DFT results

According to rigid-ion Morse (force field), Ti3SnO8 (space group Immm) (remark: doubtful: the cell and its end members may not have kept one structure) has an energy of mixing ΔE$_{mix}$ (reference states: TiO$_2$ and SnO$_2$, both in space group P42/mnm) of 6.838 meV/atom.